First-principles data

the reaction SiH2OC(CH3)(CHC(CH3)(O))* → acac* + SiH2* on Mo(111), acac: acetylacetonate | optB88-vdW//rev-vdW-DF2 (remark: not checked against measurements) | reaction energy (each species adsorbed separately) -0.41 eV
reaction cyclo[C(C)CCHC(CC)CHCH]* → CCHC(CC)CHCHCC* on Ru(0001) precovered with 9.8 O per nm², supercell area of 1.02 nm² | optB88-vdW//rev-vdW-DF2 (remark: not checked against measurements; the layer rearranges into a higher form than its reference, and a lower one may exist; an adsorbed state may be short-lived) | reaction energy (each species adsorbed separately) 0.39 eV
methylated amorphous SiO2 with 2.8 Si-CH3/nm² and 1.4 OH/nm² (model of SiOCH), reaction OH* + Si(nBu)(OH)3 → C4H11O3Si* + H2O (Si(nBu)(OH)3 = butyltrihydroxysilane), surface cell area 1.45 nm² | ωB97M-V//r²SCAN+rVV10 (remark: not checked against measurements; one patch of a glass that a learned potential made; the slab may have a lower form) | reaction energy (from the separated reactants to the adsorbed products) -0.98 eV | reaction energy (from the separated reactants to the separated products) -0.69 eV | desorption energy of the gaseous product 0.29 eV
elementary step BH2N(C(CH3)(NCH3))(CH3)* → BH2* + Me-amd* on the (111) surface of rhodium, Me-amd: N,N'-dimethylacetamidinate | rev-vdW-DF2 (remark: not checked against measurements) | reaction energy (each species adsorbed separately) 0.39 eV